Simulation summary

| Crystal | Symmetry | Method | Remark | Formation energy referenced to the R3m phases of KNbO3 and CsNbO3 [meV atom⁻¹] |
|---|---|---|---|---|
| Nb3K2CsO9 | P3m1, #156 | DFT (r2SCAN) | doubtful: the cell and its end members may not have kept one structure | 20.92 |